When triclinic Hf8Al3GaS2 [P1] is calculated with r2SCAN, the average distance between each Al atom and its closest neighbour is 2.515 Å. When orthorhombic Al3Ga2NP4 [Imm2] is calculated with r2SCAN, the average distance between each Al atom and its closest neighbour is 2.235 Å.